First-principles data

Calculations on the band of the O-H stretch of hydrogen-bonded OH bonded to Si (the higher in wavenumber of 2 such; one mode per cell) at the reacting site after the step O-SiMe3* + ZrCp(NMe2)3 → O-Zr(C5H5)(NMe2)2* + SiMe3(NMe2) (earlier: SiMe3(NMe2) binds at O-H and loses NMe2 as HNMe2) on α-cristobalite SiO2(101) surface with 4.9 single silanol groups per nm² (supercell cross-section 1.6 nm²) with r2SCAN+rVV10 (remark: the product may have lower forms) yield a mean bond distance of the stretching bonds of 0.977 angstrom, a Cartesian interatomic force constant along the bond of 43.3 eV/Å² and a HB length (H...O) of 2.04 angstrom.